Calculated properties

DD-PBE0 on HSE06 geometries gives a complex of aluminum on a lattice site and interstitial nickel in silicon-I (charge 0, spin 1/2, about Cs symmetry, nucleus: Si with 4 Si at 2.34 to 2.36 Å, 4.51 Å from the atom with the most spin, mean of 2 alike) a spin density integrated over the atom's Voronoi cell of 0.022 electrons.